Crystal  Space group  System  Method  Remark  Result
diamond cubic Si  Fd-3m  In on Si's site next to interstitial Co, charge 0, spin 1, about C3v symmetry, nucleus: Si with 4 Si at 2.36 to 2.39 Å and 1 Co at 2.73 Å, 2.73 Å from the atom with the most spin, mean of 3 alike  PBEsol on HSE06 geometries  the isotropic part lacks core polarization  isotropic ²⁹Si hyperfine coupling a -7.64 MHz; axial ²⁹Si hyperfine coupling b (A∥ = a + 2b) 0.69 MHz
α-quartz silica  -  Zr$_{\mathrm{Si}}$–Zr$_{\mathrm{Si}}$, charge -1, spin 1/2, about C1 symmetry, nucleus: Si with 4 O at 1.58 to 1.63 Å, 5.15 Å from the atom with the most spin  r2SCAN on HSE06 geometries  a lower, rearranged state exists  net spin on the atom (in its Voronoi cell) 0.005 electrons
wurtzite zinc oxide  -  Os$_{\mathrm{Zn}}$ center, charge +1, spin 3/2, about Cs symmetry, nucleus: O with 3 Zn at 2.00 to 2.03 Å and 1 Os at 2.09 Å, 2.09 Å from the atom with the most spin  r2SCAN on HSE06 geometries  the ground state is unsure  quadrupole coupling eQVzz/h of ¹⁷O -2.82 MHz; net spin on the atom (in its Voronoi cell) 0.053 electrons
ordered AlSb$_{0.5}$As$_{0.5}$  P$\bar{4}$m2, #115  O$_{\mathrm{Sb}}$ center, ordered phase of the alloy  r2SCAN+rVV10 with HSE06 band edges  this method missed its lab check  highest stable charge 1 e; lowest stable charge -1 e
H interstitial in 1:1:2 (In:Ga:Zn) amorphous In-Ga-Zn oxide  -  162-atom model no. 4, E$_{F}$ = E$_{CBM}$, chemical potential from ½H$_{2}$  HSE06 (relaxed in HSE06)  a learned potential made the glass; the activation energy is too high, to judge by measurements  lowest formation energy plus long-range migration barrier (charge +1) 0.19 eV
clean W(110)  -  Cl atom (bonded to Si; one of 2 alike) of intact adsorbed Si2Cl6, θ = 0.88 nm⁻²  r2SCAN ΔSCF on r2SCAN+rVV10 geometries  not checked against measurements; at best metastable, as a reacted form is lower  initial-state part of the Cl 2p3/2 shift (relative to Cl bonded to Si in gaseous Si2Cl6, after adding the adsorbate-free surface's work function) 1.22 eV
amorphous Ga-Zn-O with Ga:Zn = 5:1  -  O atom (of a hydroxyl; neighbours Ga at 1.86 Å (which has 4 O), Ga at 2.04 Å (5 O); H at 1.007 Å; 1.01 Å from the defect) at interstitial H (charge +1; as a hydroxyl; nearest metals Ga at 2.3 Å, Ga at 2.5 Å, Zn at 2.6 Å, Ga at 2.6 Å and Zn at 3.1 Å)  r²SCAN  such values missed their lab check; a learned potential made the glass  quadrupole coupling C_Q of ¹⁷O 5.37 MHz; field-gradient asymmetry η 0.52
iridium  Fm$\bar{3}$m, #225  (111) cleavage with Ta replacing Ir atoms at the fracture plane, Ta coverage 3.91 atoms nm⁻² or 1 per 4 primitive 1×1 cells, no net cell charge, cleavage through a 2.22 Å interlayer gap  PBEsol on rescaled r2SCAN geometries  not checked against measurements  change in the rigid work of separation per Ta atom (from the pure crystal's) 0.44 eV; peak traction (in rigid separation, estimated at r2SCAN's peak opening) 45.2 GPa; relative change in the peak traction (from the pure crystal's, estimated at r2SCAN's peak opening) 1.1 %
ferroelectric orthorhombic hafnia  -  C$_{\mathrm{O}}$–Sr$_{\mathrm{Hf}}$, ground-state structure at each charge state q  HSE  not checked against measurements  change in formation energy at a hydrostatic volume change of -1.5% (charge 0) 293 meV; change in formation energy at -2% biaxial strain in the (001) plane (charge 0) 293 meV; change in formation energy at -1% strain under uniaxial stress along [100] (charge 0) 35 meV
bixbyite indium(III) oxide  -  Ga$_{\mathrm{In}}$–Mo$_{\mathrm{In}}$, charge +2, spin 1/2, on the In site with 6 O at a mean 2.19 Å and the In site with 6 O at a mean 2.19 Å, about C1 symmetry, nucleus: In with 6 O at 2.15 to 2.35 Å, 3.36 Å from the atom with the most spin  DD-PBE0 on HSE06 geometries  the isotropic part lacks core polarization  isotropic ¹¹⁵In hyperfine coupling a 66.9 MHz; axial ¹¹⁵In hyperfine coupling b (A∥ = a + 2b) 0.88 MHz
magnesium oxide  Fm$\bar{3}$m, #225  F$_{\mathrm{O}}$–N$_{\mathrm{O}}$, charge +1, spin 1/2, about C2 symmetry, nucleus: O with 6 Mg at 2.09 to 2.11 Å, 3.02 Å from the atom with the most spin, mean of 2 alike  r2SCAN on HSE06 geometries  in a test radical the isotropic part was over 25% off the all-electron value  isotropic ¹⁷O hyperfine coupling a -0.84 MHz; axial ¹⁷O hyperfine coupling b (A∥ = a + 2b) -1.69 MHz
orthorhombic (Pca2_1) HfO$_{2}$(001) ferroelectric capacitor with N-terminated TiN(111) electrodes at zero bias  -  8 cation planes thick, rocksalt TiN coherently strained to the film, sharp interfaces, no domain walls, polarization with respect to cubic fluorite, plane number increasing across the film in the polarization direction  r2SCAN+rVV10  not checked against measurements; an electrode reconstructed  mean cation Bader charge in cation plane 7 2.65 e; mean cation Bader charge in cation plane 8 2.58 e
alpha-aluminum oxide  -  N$_{\mathrm{O}}$–V$_{\mathrm{O}}$, net magnetization 1 μB (q = +2), 0 μB (q = +1), metastable geometry for q = +2  HISS  such values missed their lab check  emission width at 0 K (electron capture at charge +2) 0.81 eV
N_O defect near the interface between amorphous Al$_{2}$O$_{3}$ and the amorphous InGa$_{3}$Zn$_{2}$O$_{8}$ beneath it  -  distance to interface 1 = 0.2 Å, in a-InGa$_{3}$Zn$_{2}$O$_{8}$, nearest neighbors 1 × Al, 1 × Ga, 1 × Zn  HSE  one site in one model; includes a wider rearrangement of the stack; not converged with the cell's size; this method missed its lab check  effective correlation energy U (charge +1) -0.26 eV
ferroelectric orthorhombic Hf$_{0.5}$Zr$_{0.5}$O$_{2}$ (space group Pca21) with 3.12% of the anion sites occupied by Se  -  stress-free, single Hf$_{16}$Zr$_{16}$O$_{62}$Se$_{2}$ special quasirandom structure, collective polarization reversal through the nonpolar tetragonal intermediate  r2SCAN+rVV10  the tetragonal structure is distorted  volume per cation site (at the transition state) 35.07 Å³; theoretical band gap (at the transition state) 2.67 eV
amorphous oxide with a metal composition of In:Ga:Zn = 2:3:1  -  O atom (bonded to 1 In and 2 Ga; 3.72 Å from the defect) at interstitial H (charge -1; as a hydroxyl; nearest metals Ga at 2.3 Å, In at 2.7 Å, In at 2.8 Å, In at 3.1 Å and Ga at 3.2 Å)  HSE06 on r2SCAN geometries  such values missed their lab check; a learned potential made the glass; it may ionize in a larger cell; metals trap two of the electrons, and in HSE06 such forms are almost never as stable as charge +1  quadrupole coupling C_Q of ¹⁷O 4.22 MHz